Computed values

methyl-functionalized amorphous SiO₂ (model of SiOCH) with 2.8 Si-CH₃/nm² and 1.4 OH/nm², reaction O-H* + Ru(cymene)(chd) → O-Ru(cymene)(chd·H)* (Ru(cymene)(chd) = (1,3-cyclohexadiene)(p-cymene)ruthenium) at a full inhibitor layer of acetic acid (bound by AcOH + OH* → C2H3O2* + H2O; 0.7 per nm²), supercell area of 1.45 nm²
functional: optB88-vdW//r2SCAN+rVV10
remark: not checked against measurements; from a constrained structure, not a true saddle; one patch of a glass that a learned potential made; the slab may have a lower form
transition-state energy (relative to the separated reactants): 0.77 eV
activation barrier (from the adsorbed state): 1.83 eV
shift of the transition-state energy by the inhibitor (inhibited less uninhibited surface, each at its best site): 1.06 eV

silicon, vanadium on a lattice site, ground-state configuration in each charge state
functional: HSE06
remark: the spin is unsure
lowest principal value of the elastic dipole (positive if it expands the crystal) (charge 0): 2.8 eV
middle principal value of the elastic dipole (positive if it expands the crystal) (charge 0): 2.8 eV
highest principal value of the elastic dipole (positive if it expands the crystal) (charge 0): 5.4 eV

amorphous Ga-Zn mixed oxide with a molar Ga-to-Zn ratio of 1:2, O atom (bonded to 2 Ga and 2 Zn; to 2 Ga and 1 Zn without the defect; 3.44 Å from the defect) at interstitial H (charge -1; as a hydroxyl; nearest metals Zn at 2.3 Å, Zn at 2.4 Å, Ga at 2.6 Å, Ga at 2.6 Å and Ga at 2.9 Å)
functional: LAK on r2SCAN geometries
remark: such values missed their lab check; a learned potential made the glass; metals trap two of the electrons, and in HSE06 such forms are almost never as stable as charge +1
quadrupole coupling C_Q of ¹⁷O: 3.32 MHz

elementary step chain-C6* → CCCC* + C2* over Ir(111), chain-C6: a chain of bare carbon atoms
functional: harmonic transition-state theory on rev-vdW-DF2
remark: this method missed its lab check on barriers
log10 of the forward rate constant in s⁻¹ (200 °C): -8.9
log10 of the forward rate constant in s⁻¹ (300 °C): -5.2
log10 of the forward rate constant in s⁻¹ (400 °C): -2.5
log10 of the backward rate constant in s⁻¹ (300 °C, per site at unit coverages): 1.7

splitting of Al(CH₃)₃* into co-products Al(CH₃)₂* and CH₃* on the (321) face of molybdenum
functional: rev-vdW-DF2
remark: this method missed its lab check; no saddle was found on the path
energy of the proposed path's top above the adsorbed reactant: 0.01 eV
energy of the proposed path's top relative to the gas-phase reactant: -2.46 eV

O vacancy with added N near the interface of orthorhombic Hf0.5Zr0.5O2(100) on amorphous SiO2, within orthorhombic-phase Hf₀.₅Zr₀.₅O₂ at a distance of 0.7 Å from interface 1
functional: HISS
remark: one site in one model; a metastable level in HSE06; the same calculation in HSE06 missed its lab check
transition level above valence band of orthorhombic Hf0.5Zr0.5O2 (0/-1): 3.62 eV

hydroxylated monoclinic ZrO₂(1̄11), with 4.5 bridging OH per nm², after replacing 4.5 OH per nm² by Br, reaction OH(surface) + HBr(g) → Br(surface) + H2O(g), cell area 1.33 nm²
functional: rev-vdW-DF2//r2SCAN+rVV10
remark: not checked against measurements
mean reaction energy (from zero up to this coverage): -0.32 eV
mean reaction energy (from 3.0 per nm² up to this coverage): -0.02 eV

Al(CH₃)₂Cl₂ adsorbed on RhAl(110) exposing both Al and Rh atoms
functional: rev-vdW-DF2
remark: this method missed its lab check
formation energy (against Al(s), CH4(g), HCl(g) and H2(g)): -2.31 eV

anatase cell of 8 TiO₂ units in which vanadium replaces 2 of the titanium atoms and nitrogen replaces 2 of the oxygen atoms, lowest-energy config. found, stress σ = 0, s.g. P21, ideal anatase axes a ≤ b
functional: r2SCAN+rVV10
remark: not checked against measurements; the cell is polar, so this may be a frozen ferroelectric's response; includes local shifts around the defects
ionic polarization from formal charges: 11.0 μC/cm²

amorphous In-Ga-Zn oxide (In:Ga:Zn = 10:1:1), In atom (neighbours O at 2.08, 2.13, 2.13 and 2.13 Å; H at 1.83 Å; nearest metal In at 3.07 Å; 1.83 Å from the defect) at an O vacancy holding one H (charge +1; as H on metal; the missing O was bonded to 3 In; nearest metals In at 2.0 Å, In at 2.3 Å, In at 2.4 Å, In at 3.1 Å and In at 3.6 Å)
functional: r²SCAN
remark: such values missed their lab check, which had only other elements; a learned potential made the glass
quadrupole coupling C_Q of ¹¹⁵In: 321 MHz
field-gradient asymmetry η: 0.46

the gas-phase dissociation C2F5I → CF2ICF2 + F, parent molecule: pentafluoroiodoethane
functional: CCSD(T)//ωB97X-D3(BJ)
remark: not checked against measurements
bond dissociation energy at 0 K: 5.25 eV

O-atom transfer RhCl₃(g) + N₂O(g) → RhOCl₃(g) + N₂(g)
functional: ωB97M-V//ωB97X-D3(BJ)
remark: this method missed its lab check on activation energies; a ground state's spin is unsure
activation enthalpy at 298 K (from separated reactants, singlet path): 104.0 kJ/mol

product complex for the gas-phase silylation reaction TiF₄ + SiHCl₃ → Ti(SiCl₃)F₃ + HF, 2S+1 = 1
functional: ωB97M-V//ωB97X-D3(BJ)
remark: not checked against measurements
enthalpy at 298 K relative to the separated reactants: 156.3 kJ/mol

amorphous InGaZnO4 of low density (5.53 g/cm³), In atom (bonded to 5 O; 3.62 Å from the defect) at interstitial H (charge +1; as a hydroxyl; nearest metals In at 2.7 Å, In at 2.7 Å, Ga at 2.9 Å, In at 3.6 Å and Ga at 4.0 Å)
functional: HSE06 on r2SCAN geometries
remark: such values missed their lab check, which had only other elements; a learned potential made the glass
quadrupole coupling C_Q of ¹¹⁵In: 165 MHz

a free-standing (001) film of 4 cation layers cut from monoclinic (P21/c) HfO2, with 2 × (O replaced by 2 F) on each face per 26 Å² cell
functional: one-shot HSE06 on r2SCAN+rVV10 orbitals and geometries
remark: this method missed its lab check; the k-mesh can miss a band edge
ionisation energy (from the bulk band edge, mean of both faces): 10.24 eV

bare Ru(0001), reaction Ru(tmm)(CO)3 → Ru(tmm)(CO)2* + CO* (Ru(tmm)(CO)3 = tricarbonyl(trimethylenemethane)ruthenium), 1.01 nm² cell
functional: r2SCAN+rVV10
remark: an unconfirmed saddle
Ru-C distance at the transition state (a bond that the reaction breaks): 2.16 Å
lower bound on the transition state's imaginary frequency: 38 cm-1

the gas-phase dissociative ionization e⁻ + Mo(CO)4(PH3) → Mo(CO)3(PH3)⁺ + CO + 2 e⁻
functional: r2SCAN-D4//ωB97X-D3(BJ)
remark: not checked against measurements
thermochemical threshold energy at 0 K: 9.45 eV

the reaction TiHNF* → TiHN* + F* on N/Ti-terminated TiN(100)
functional: RPBE//rev-vdW-DF2
remark: this method puts whole depositions too far uphill
reaction energy (each species adsorbed separately): 1.08 eV

Heusler Cu₂ZrIn, crystal structure from r2SCAN
functional: r2SCAN with spin–orbit coupling
mean Fermi velocity: 7.29 ×10⁵ m/s

CoCp(CO)2 adsorbed on a free monolayer of MoS2, associative (non-dissociative) adsorption at 0.72 nm⁻²
functional: RPBE-D3//r2SCAN+rVV10
remark: not checked against measurements
adsorption energy (negative if bound): -0.56 eV

layered hexagonal phase of AlN containing magnesium at 8.33% and titanium at 8.33% of the cation sites, constrained to stay flat, in-plane lattice fixed to that of wurtzite (0001) at -3% biaxial strain, one Al₄₀Mg₄Ti₄N₄₈ special quasirandom structure
functional: r2SCAN+rVV10
mean Bader charge of Al: 2.52 e
mean Bader charge of Mg: 1.69 e
mean Bader charge of Ti: 2.04 e
mean Bader charge of N: -2.41 e

electron-induced loss of a singly charged fluorine cation from gas-phase CF₃CF₂CH₃ leaving neutral CH₃CF₂CF₂ and 2 free electrons, parent molecule: 1,1,1,2,2-pentafluoropropane
functional: r2SCAN-D4//ωB97X-D3(BJ)
thermochemical threshold energy at 0 K: 22.76 eV

Ga on As's site near the interface of pseudomorphic Al0.25Ga0.75As on GaAs(001), 4.9 Å into the Al0.25Ga0.75As from interface 1, at a site bonded to 1 Al + 3 Ga, Fermi level at the VBM of GaAs, against α-Ga and grey As
functional: r²SCAN
remark: one site in one model; not converged with the cell's size; not checked against measurements
formation energy (charge +2): 3.07 eV

CHOH(ads) on Al₃Ti(110) with Al termination
functional: optB88-vdW//rev-vdW-DF2
remark: the same calculation in rev-vdW-DF2 missed its lab check
formation energy (against CH4(g), H2O(g) and H2(g)): 1.74 eV